1. rutile GeO2 (P42/mnm), Rh on Ge's site, in its lowest form at each charge: HSE06 hybrid DFT (remark: the supercell may bias an open shell's anisotropy; not checked against measurements) biaxial strain coefficient of the formation energy, (001) plane, tensile strain positive, charge state q = 0 -12 meV/%, slope of defect formation energy vs. axial tensile strain, uniaxial stress in the [100] direction, q = 0 -3 meV/%
2. rhombohedral perovskite lanthanum aluminate, nearest-neighbor Hf_Al–Sr_La pair, most stable geometry for each charge state: HSE06 hybrid DFT (remark: rough, as the host's stress is far from linear; the supercell may bias an open shell's anisotropy; not checked against measurements) strain derivative of the defect formation energy, dE_f/dε, for biaxial tension in the (001) plane, q = +2, EF at the VBM -374 meV/%, minimum ∂E_form/∂ε over orientations, uniaxial tension along [100] with lateral relaxation, charge state +2, Fermi level at Ev -142 meV/%, max ∂E_form/∂ε for [100] uniaxial stress, tension positive, maximum taken over orientations, charge state q = +2, εF = VBM -50 meV/%